Simulation summary

adsorbed CCH2CH2CO on Ru(0001) | RPBE//rev-vdW-DF2 (remark: the same calculation in rev-vdW-DF2 missed its lab check) | E_form (ref. CH4(g), H2O(g), H2(g)) 4.51 eV
molecular N2 interstitial defect in a-InGaZnO4, at a site beside a void where it rests at charge 0 as an N2 molecule, with N bonded to no metal, and N bonded to no metal, Fermi level at the conduction band minimum, against N2 gas | HSE06 (remark: a learned potential made the glass; not checked against measurements; without dispersion; one site in one model) | formation energy in charge state 0 0.28 eV